{"compound": "CuSnO2", "system": "sheet, +0.75% biaxial strain in its plane", "method": "PBEsol", "mean distance to the nearest neighbour [Å]": 2.009, "height between the outermost atoms [Å]": 1.502, "shortest distance from Cu to its first shell of neighbours [Å]": 1.932, "longest distance from Cu to its first shell of neighbours [Å]": 1.932}
{"compound": "Tl2Ga2SeSTe2", "system": "free-standing 2D crystal", "method": "PBE", "mean distance to the nearest neighbour [Å]": 2.674, "height between the outermost atoms [Å]": 5.299, "lattice constant a [Å]": 4.124, "lattice constant b [Å]": 7.138, "mean distance from the Tl site to its 4 nearest neighbours [Å]": 2.685}
{"compound": "tantalum tungsten carbide (TaWC2)", "space_group": "#123", "system": "ε_biax = +3.6% in the (100) plane, all other strains zero", "method": "r2SCAN", "mean distance to the nearest neighbour [Å]": 2.246, "shortest distance from C to its first shell of neighbours [Å]": 2.246, "longest distance from C to its first shell of neighbours [Å]": 2.295}
{"compound": "Ge3N4", "space_group": "Fd-3m", "system": "on the lattice of Si3N4", "method": "PBE", "mean distance to the nearest neighbour [Å]": 1.813, "mean distance from the Ge site to its first shell of neighbours [Å]": 1.866}
{"compound": "magnesium zinc oxide (Mg3ZnO4)", "space_group": "#221", "system": "uniaxial strain ∥ [111]: +2.4%, transverse dimensions constant", "method": "PBEsol", "mean distance to the nearest neighbour [Å]": 2.131, "shortest distance from O to its first shell of neighbours [Å]": 2.131, "longest distance from O to its first shell of neighbours [Å]": 2.131}
{"compound": "cobalt silver aluminum antimonide (Co2Ag2AlSb)", "space_group": "#156", "system": "using the Co2Ag2AlAs cell parameters", "method": "PBE", "mean distance to the nearest neighbour [Å]": 2.509, "mean distance from the Sb site to its 4 nearest neighbours [Å]": 2.524}
{"compound": "InGaSSe", "system": "free-standing 2D crystal, uniaxial strain ε_xx = +2%, x ∥ shortest lattice vector", "method": "PBE", "mean distance to the nearest neighbour [Å]": 2.528, "height between the outermost atoms [Å]": 5.017, "shortest distance from Ga to its first shell of neighbours [Å]": 2.430, "longest distance from Ga to its first shell of neighbours [Å]": 2.645, "transverse strain in the plane [%]": -0.523}
{"compound": "Mo3C2P", "space_group": "#155", "system": "ε_biax = +2% in the (0001) plane, all other strains zero", "method": "PBE", "mean distance to the nearest neighbour [Å]": 2.262, "shortest distance from P to its first shell of neighbours [Å]": 2.366, "longest distance from P to its first shell of neighbours [Å]": 2.366}
{"compound": "GaTaC2", "space_group": "P3m1", "system": "on the lattice of GaVC2", "method": "PBE", "mean distance to the nearest neighbour [Å]": 1.983, "mean distance from the Ta site to its 4 nearest neighbours [Å]": 2.018}
{"compound": "Cs2Na2Sb2O5", "space_group": "Cm", "system": "+2% biaxial strain in the (010) plane, other dimensions held", "method": "PBE", "mean distance to the nearest neighbour [Å]": 2.203, "shortest distance from O to its first shell of neighbours [Å]": 1.932, "longest distance from O to its first shell of neighbours [Å]": 2.112}
{"compound": "Ga2Al2GeO8", "space_group": "#12", "system": "uniaxial strain ∥ [010]: +1%, transverse dimensions constant", "method": "PBEsol", "mean distance to the nearest neighbour [Å]": 1.850, "shortest distance from Ge to its first shell of neighbours [Å]": 1.848, "longest distance from Ge to its first shell of neighbours [Å]": 1.954}
{"compound": "WSeTe", "space_group": "#6", "system": "ε_biax = +2% in the (001) plane, all other strains zero", "method": "PBE+D3(BJ)", "mean distance to the nearest neighbour [Å]": 2.652, "shortest distance from Te to its first shell of neighbours [Å]": 2.710, "longest distance from Te to its first shell of neighbours [Å]": 2.840}
{"compound": "yttrium neodymium oxide (YNdO3)", "space_group": "#156", "system": "using the LaNdO3 cell parameters", "method": "PBE", "mean distance to the nearest neighbour [Å]": 2.349, "mean distance from the Y site to its 7 nearest neighbours [Å]": 2.512}
{"compound": "1T-HfS2", "space_group": "P-3m1", "system": "+2% uniaxial strain along [11-20], other dimensions held", "method": "PBE+D3(BJ)", "mean distance to the nearest neighbour [Å]": 2.534, "shortest distance from S to its first shell of neighbours [Å]": 2.534, "longest distance from S to its first shell of neighbours [Å]": 2.549}
{"compound": "W-Mo compound WMo", "space_group": "#65", "system": "+3% [100]/[001] shear strain", "method": "PBEsol", "mean distance to the nearest neighbour [Å]": 2.679, "shortest distance from W to its first shell of neighbours [Å]": 2.679, "longest distance from W to its first shell of neighbours [Å]": 2.756}
{"compound": "PdNiGeSi", "space_group": "#31", "system": "ε_biax = +4.5% in the (001) plane, all other strains zero", "method": "PBE", "mean distance to the nearest neighbour [Å]": 2.443, "shortest distance from Pd to its first shell of neighbours [Å]": 2.390, "longest distance from Pd to its first shell of neighbours [Å]": 3.105}